Compound  System  Functional  Remark  N 1s BE shift vs. pristine crystal [eV]
GaN  complex of a N self-interstitial and the H interstitial (Nᵢ–Hᵢ), charge 0, atom: N with 1 H at 1.03 Å, 1 N at 1.44 Å and 2 Ga at 1.91 Å, part of the defect  PBEsol ΔSCF on r2SCAN geometries  such values missed their lab check  1.55